Calculated properties

formula  space group  case  theory  remark  result
zinc-blende GaSb  F-43m  Sb-site N (NSb), uncharged defects, concentration 1×10^20 cm^-3  r2SCAN + T-matrix and Boltzmann transport  this method missed its lab check  average mass-only phonon-defect scattering rate at 0.5 THz 0.042 ns⁻¹; average mass-only phonon-defect scattering rate at 1 THz 0.71 ns⁻¹; average mass-only phonon-defect scattering rate at 1.5 THz 6.3 ns⁻¹; average mass-only phonon-defect scattering rate at 2 THz 29 ns⁻¹; average mass-only phonon-defect scattering rate at 3 THz 21 ns⁻¹
surface reaction COOH_ads → CO2_ads + H_ads on C54-type TiSi2(131) terminated by both Si and Ti atoms (axis convention a < b < c)  -  -  optB88-vdW//rev-vdW-DF2  the same calculation in rev-vdW-DF2 missed its lab check  transition-state energy relative to the adsorbed reactant 0.45 eV
β-Si3N4(0001) surface with 6.0 NH2/nm² and 6.0 NH/nm²  -  reaction N-H* + N-Si(NH2)3* → (N)2Si(NH2)2* + NH3 (condensation; following N-H* + SiCl4 → N-SiCl3* + HCl and then N-SiCl3* + NH3 → N-SiCl2(NH2)* + HCl and then N-SiCl2(NH2)* + NH3 → N-SiCl(NH2)2* + HCl and then N-SiCl(NH2)2* + NH3 → N-Si(NH2)3* + HCl; the grafted Si is bonded to one NH of the surface), slab area 1.50 nm² per cell  RPBE//r2SCAN+rVV10  not checked against measurements  reaction energy ΔE with the products at infinite separation 0.55 eV
Nb  Im-3m  N in an interstitial position (N_i), 108-atom host supercell  r2SCAN  -  N Bader charge -1.71 e; d_min(N-Nb) 2.04 Å; number of atoms in the first coordination shell around N 6; V_rel 7.1 Å3; minimum eigenvalue of the force-dipole tensor 5.5 eV; middle eigenvalue of the elastic dipole P_ij 5.5 eV
conversion of Pt(acac)* and O* into Pt* and CH3C(O)2CHC(CH3)O* on an Pt(111) slab  -  acac: acetylacetonate  harmonic transition-state theory on RPBE//rev-vdW-DF2  the path may rise further; the barrier may be too low, as DFT didn't follow the whole path; only an estimate, as no saddle converged  log10 of the site-normalized forward rate constant in s⁻¹ at unit coverages, 200 °C -15.4; log10 of the site-normalized forward rate constant in s⁻¹ at unit coverages, 300 °C -10.7; log10 of the site-normalized forward rate constant in s⁻¹ at unit coverages, 400 °C -7.4; log10 of the reverse rate constant in s⁻¹ at 300 °C, per site at unit coverages 3.9
(2×1) phase of Br-covered Si(001)  -  neutral Te atom on Si's site, periodic surface cell, 2.36 nm²  rev-vdW-DF2//r2SCAN+rVV10  r2SCAN+rVV10 missed its lab check; includes a rearrangement of the surface  layer-9-to-layer-3 segregation energy, beneath-dimer-row position, negative values favour segregation -0.22 eV
rhombohedral Sb2Te3  R-3m  Co on Sb's site  r2SCAN+rVV10  -  net atomic charge of Co from Bader analysis, defect charge state -1 0.61 e; net atomic charge of Co from Bader analysis, defect charge state -2 0.41 e
amorphous In-Ga oxide (In:Ga = 1:1)  -  In atom (neighbours O at 2.07, 2.12, 2.16, 2.33 and 2.40 Å; H at 1.81 Å; nearest metal Ga at 3.01 Å; 1.81 Å from the defect) at an O vacancy holding one H (charge -1; as H on metal; the missing O was bonded to 2 In and 1 Ga; nearest metals Ga at 1.5 Å, In at 1.8 Å, In at 2.3 Å, Ga at 3.0 Å and Ga at 3.3 Å)  HSE06 ΔSCF on r2SCAN geometries  not checked against measurements; a learned potential made the glass; it may ionize in a larger cell; metals trap two of the electrons, and in HSE06 such forms are almost never as stable as charge +1; without the cell's charged background, about 0.2 eV higher per unit of positive charge  In 3d core-level shift (CLS) from the mean In binding energy in the pristine film -0.67 eV
an O vacancy near the interface of amorphous Al2O3 on ZnO(11-20)  -  2.3 Å into the amorphous Al2O3 from interface 2, at a site bonded to 3 Al  HSE06  one site in one model; a nearby site is lower; a lower state of another sort isn't counted; not converged with the cell's size; a lower structure may be missing; this method missed its lab check  E_t − E_v (+2/+1), ZnO 1.84 eV; E_c − E(+2/+1), ZnO 0.68 eV; E(+2/+1) − E_V, with E_V of amorphous Al2O3 2.30 eV; E_C − E_t (+2/+1, a-Al2O3) 3.14 eV
amorphous TiSi2O6 network  -  reaction Si-O + NH3 → Si-NH2 + H-O of one molecule with one Si-O bond, mean of representative bonds, n = 3  PBE0-D3(BJ) on r2SCAN+rVV10 geometries  the same calculation in r2SCAN+rVV10 missed its lab check on reaction energies; a learned potential made the glass; the search is unsure in glasses with a metal; at some sites the attacked bond doesn't fully break; at some sites it includes a lasting rearrangement of the glass  overall reaction energy from the free gas molecule and guest-free glass to the product (negative if downhill) 0.76 eV
a single N adatom on monolayer 1T-PtS2  -  -  PBEsol  the same calculation in r2SCAN+rVV10 missed its lab check on barriers; the adatom is metastable, as it's lower once it enters or rearranges the surface; it may sink or react before it hops  hopping diffusion barrier E_hop along the lowest-barrier direction 1.570 eV
a-SiOCN containing 11 at.% H (Si40O40N18C10H14 cell)  -  reaction Si-O + HBr → Si-Br + H-O of one molecule with one Si-O bond, single 1.63 Å bond picked for low TS energy, attacked Si 4-fold coordinated by O, leaving O 2-fold coordinated by Si, bond angle at that O 144°  r2SCAN+rVV10  this method missed its lab check on reaction energies; the glass is a bond-switching model  reaction free energy (25 °C, 1 bar of each gas) 0.41 eV; reaction free energy (400 °C, 1 bar of each gas) 0.98 eV; reaction free energy (900 °C, 1 bar of each gas) 1.71 eV
amorphous ternary oxide containing indium and gallium in a mole ratio of 1 to 5  -  O atom (bonded to 1 In and 2 Ga; 2.98 Å from the defect) at an O vacancy holding two H (charge +2; as one H on metal and a hydroxyl; the missing O was bonded to 3 Ga; nearest metals Ga at 1.8 Å, Ga at 2.1 Å, Ga at 2.1 Å, Ga at 3.1 Å and Ga at 3.6 Å)  r2SCAN  not checked against measurements; a learned potential made the glass; without the cell's charged background, about 0.2 eV higher per unit of positive charge; with the core hole its sign may differ  initial-state contribution to the O 1s binding energy shift from the average over O atoms in the defect-free film 0.10 eV; initial-state O 1s core-level binding energy shift relative to the same atom in the defect-free structure 0.36 eV
beta-SiC  -  complex of a vacancy on the Si sublattice and Si-site P (VSi–PSi), 3C polytype, charge 0, spin 3/2, about Cs symmetry, nucleus: C with 1 P at 1.75 Å and 2 Si at 1.86 Å, 3.4 Å from the atom with the most spin  r2SCAN on HSE06 geometries  in a test radical the isotropic part was over 25% off the all-electron value  ¹³C isotropic hyperfine parameter a_iso 50.8 MHz; dipolar ¹³C hyperfine coupling constant T (A∥ = a_iso + 2T) 12.0 MHz
SnF4(001) facet  -  reaction Sn* + 4 F* + 2 HI(g) → Sn vacancy + SnF2I2(g) + 2 HF(g) at a top Sn atom (originally bonded to 6 F), 1.65 nm^2 surface supercell  RPBE//r2SCAN+rVV10  r2SCAN+rVV10 missed its lab check on which materials etch  energy of the overall reaction per atom removed 0.12 eV
3C-SiC (F-43m) with Tl on 1.56% of the C sites (7.6×10²⁰ cm⁻³)  -  periodic array of neutral dopants, at the undoped r2SCAN lattice, no spin-orbit coupling  r2SCAN  not checked against measurements; its carriers are neither clearly free nor bound  impurity scattering potential for electrons (rms matrix element times cell volume) at q = 1.44 Å⁻¹ and 0.00 eV from the conduction band edge 130 eV Å³
reaction Mo((CH3)3CN)2Cl2* → Mo((CH3)3CN)2Cl* + Cl* on Mo(110) precovered with 3.4 C2H5 per nm²  -  cell cross-section 1.75 nm^2  harmonic transition-state theory on optB88-vdW//rev-vdW-DF2  the same calculation in rev-vdW-DF2 missed its lab check on clean surfaces' barriers; the saddle has no imaginary mode on a rigid slab; may be too fast, as any rise to the separated fragments isn't counted  log10 of the reactive sticking coefficient at 300 °C, neglecting site blocking by the layer 0.0
adsorbate-free Ir (111) facet  -  O atom (in C2CoNO3; bonded to C; O-C 1.17 Å) of reacted Co(CO)3(NO) (split into C2CoNO3 (on Ir) and CO (on Ir)), 0.98 nm⁻² coverage  RPBE ΔSCF on r2SCAN+rVV10 geometries  not checked against measurements; other products may be lower  BE(O 1s) + Φ(adsorbate-free surface) − BE(O 1s, O bonded to C in Co(CO)3(NO) gas) -3.54 eV
W incorporated on the Si sublattice where Si-terminated CoSi2(111) meets Ru(0001) in a coincidence lattice  -  area per solute 0.86 nm², surface cell ratio 7:13, relative rotation 5.2°, residual Ru strain 2% / 2%  r2SCAN  not checked against measurements; an idealized interface, with no sites tried inside the Ru; the conductor would break within itself first  substitutional-solute segregation energy to the CoSi2 fracture surface from bulk CoSi2 (negative for favorable segregation) -0.34 eV
amorphous ternary oxide containing indium and zinc in a mole ratio of 5 to 1  -  no defects, quench #6  HSE06 ΔSCF on r2SCAN geometries  such values missed their lab check; a learned potential made the glass  avg. O 1s − In 3d BE separation shift (sample minus In2O3 crystal) -0.20 eV; avg. O 1s − Zn 2p BE separation shift (sample minus ZnO crystal) -0.50 eV
thermal ALD of Rh on Rh(211) from Rh(CH2CHCHCH2)Cp, then O2  -  doses: 10 Pa for 2 s then 100 Pa for 10 s, with 5 s purges  a mean-field microkinetic model on RPBE//rev-vdW-DF2 (worse than guessing on published processes)  this model missed its lab check; every site acts as a step edge in the model; the precursor already loosens a ligand as it lands; the model has no sink for the precursor's carbon, so any that stays limits growth; crowding rests on a rough rule; saturation is unsure, as dense layers rebuild the surface  lower limit of the ALD temperature window (scanned from 50 to 400 °C) 175 °C
Ti_Al at the Al-terminated θ-CuAl2(001)/O-terminated α-quartz SiO2(0001) coincidence interface  -  Al replaced by a solute atom 3.2 Å from the interface, coverage one solute per 1.08 nm², 3 and 5 surface cells matched, relative rotation 15°, SiO2 strained 3.5% and -0.4%  r2SCAN  not checked against measurements; an idealized interface, with no sites tried inside the SiO2; the partner has distorted  bulk-to-segregation-site energy difference for the solute, substitutional in bulk CuAl2 as reference (negative = exothermic segregation) -0.16 eV
Cl_ads on the Se surface of free-standing monolayer 2H-MoSSe (Janus)  -  -  r2SCAN+rVV10  such values missed their lab check  (+1/0) defect level above the top of the valence band -0.13 eV; (+1/0) defect level below the bottom of the conduction band 1.80 eV; (+1/0) charge transition level relative to the vacuum level -6.01 eV; (0/-1) defect level above the top of the valence band 0.69 eV; (0/-1) defect level below the bottom of the conduction band 0.98 eV; (0/-1) charge transition level relative to the vacuum level -5.19 eV
V2AlC  P63/mmc  Ir on V's site  r2SCAN  -  Ir magnetic moment 0 Bohr magnetons; V_rel 2.0 Å3; d_min(Ir-C) 2.15 Å; d_min(Ir-Al) 2.59 Å
SiH3–Cl bond-breaking step SiH3Cl* → SiH3* + Cl* on Si-terminated CoSi2(111) with 0.7 iPr-dad nm⁻² preadsorbed  -  1.49 nm² cell, iPr-dad: 1,4-diisopropyl-1,4-diazabutadiene  RPBE//rev-vdW-DF2  not checked against measurements  reaction energy at infinite separation of the adsorbed species -0.63 eV
rock salt GaN with Be on 16.7% of the cation sites and Si on 16.7% of the cation sites  -  stress-free, one quasi-random Ga32Be8Si8N48 cell  PBEsol  the same calculation in HSE06 missed its lab check  calculated electronic band gap (counting any defect levels) 1.43 eV
amorphous In-Ga-Zn oxide (In:Ga:Zn = 3:2:1)  -  O atom (bonded to 1 In, 1 Ga and 1 Zn; 3.64 Å from the defect) at an O vacancy holding one H (charge -1; as H on metal; the missing O was bonded to 1 In, 2 Ga and 1 Zn; nearest metals Ga at 1.8 Å, Ga at 2.2 Å, In at 2.5 Å, Ga at 3.0 Å and Zn at 3.2 Å)  r2SCAN  such values missed their lab check; a learned potential made the glass; it may ionize in a larger cell; metals trap two of the electrons, and in HSE06 such forms are almost never as stable as charge +1; includes a lasting rearrangement of the glass  oxygen-17 quadrupolar coupling C_Q 4.42 MHz; EFG asymmetry parameter η 0.69
(0001) face of α-quartz (SiO2) carrying 9.7 geminal silanol groups per square nanometre  -  ordered monolayer of the aminosilane C10H16F9NSi (O-H* + R-SiMe2(NMe2) → O-SiMe2R* + HNMe2, R = 1H,1H,2H,2H-perfluorohexyl), molecular coverage 1.95 nm⁻², 2 per periodic cell  optB88-vdW on rev-vdW-DF2 geometries  this kind of calculation missed its lab check; such changes were mostly too negative  ΔWF upon coating (vacuum-level offset, band bending not included) -0.05 eV
amorphous GeS2  -  one HCl molecule, at one cell's lowest site, centred 3.56 Å from the nearest atom of the undisturbed glass, closest contact H to S 2.37 Å, at rest  r2SCAN+rVV10  a learned potential made the glass; for the intact gas, which may also react with the glass  highest harmonic frequency from the guest-only partial Hessian 2620 cm⁻¹; 2nd highest harmonic frequency of the guest (host atoms fixed) 350 cm⁻¹; 3rd highest guest harmonic frequency in the frozen-host approximation 330 cm⁻¹; guest harm. vib. freq. (4th highest, glass fixed) 70 cm⁻¹; guest harm. vib. freq. (5th highest, glass fixed) 40 cm⁻¹
reactant complex of the gas-phase ligand exchange MoHCp(CO)3 + AlCl3 → MoHCl(CO)3 + AlCpCl2  -  multiplicity = 1  PBE0-D3(BJ)//ωB97X-D3(BJ)  not checked against measurements  relative enthalpy at 298 K (vs. separated reactants) -71.2 kJ/mol
clean monoclinic HfO2(001) slab  -  surface O atom (bonded to Hf, and to Si of the adsorbate; 0.8 Å above the adsorbate-free surface's top heavy atom) beside reacted Si2Cl6 (split into Cl4Si2 (on O) and 2 × Cl (on Hf)), 0.95 nm⁻² coverage  r2SCAN ΔSCF on r2SCAN+rVV10 geometries  its lab check passed, but had no case like this; the surface is metastable, as it has a lower form; other products may be lower  O 1s binding energy (referenced to the vacuum level of the adsorbate-free surface, calibrated to one measured line) 536.14 eV; O 1s CLS relative to the substrate component 0.10 eV; O 1s XPS shift due to initial-state effects, measured from the substrate's own peak -0.46 eV; final-state term of ΔE_B(O 1s) relative to the substrate peak 0.56 eV
single Sb adatom on a free-standing pristine 1T-ZrS2 monolayer  -  at the preferred binding site  r2SCAN+rVV10  -  perpendicular distance from the mid-plane of the sheet 3.85 Å; q_Bader(Sb) 0.55 e; shortest Sb–S interatomic distance 2.42 Å